First-principles data

Ti2IrSi3 [#123]
functional: rev-vdW-DF2
formation energy per atom: -0.48 eV/atom